When a surface Hf atom (bonded to 6 O and H; 1.0 Å below the adsorbate-free surface's top heavy atom) beside reacted SiHMe3 (split into C3H9Si (on Hf and O) and H (on Hf)) on pristine (001) facet of m-HfO2 (at a coverage of 0.95/nm²) is calculated with HSE06 ΔSCF on r2SCAN+rVV10 geometries (remark: its lab check passed, but had no case like this; the surface is metastable, as it has a lower form; other products may be lower; less sure for a transition metal in a compound), the Hf 4f7/2 core-level shift with respect to the substrate line is -0.26 eV.